| compound | space group | method | energy separation between the two highest valence bands [eV] |
|---|---|---|---|
| ScWReO8 | P3m1, no. 156 | r2SCAN+rVV10 | 0.00 |
| Ra4PbF10 | R-3m, no. 166 | DFT-r2SCAN | 1.08 |
| ZnH2C4O4 | C2/c, no. 15 | DFT-r2SCAN | 0.00 |
| CsRb3Cr2O8 | P-3m1, no. 164 | DFT-r2SCAN | 0.00 |
| Cs2Pb2UTe6 | C2/m, no. 12 | r2SCAN+rVV10 | 0.04 |
| Ba2MoO5 | P1, no. 1 | DFT-r2SCAN | 0.00 |
| RbK3O2 | P-4m2, no. 115 | DFT-r2SCAN | 0.00 |
| MgHf2O5 | Cmcm, no. 63 | DFT-r2SCAN | 0.18 |